* Ag$_{5}$H$_{4}$F [R$\bar{3}$m]: r²SCAN mean electron mass 0.08 electron masses
* SrNa$_{2}$SiS$_{3}$Se [Cm]: HSE06 mean electron mass 0.28 electron masses